ordered Ba0.75Ca1.25Si [Pm] was studied in r2SCAN, where its volume equals 31.8 Å³ per atom.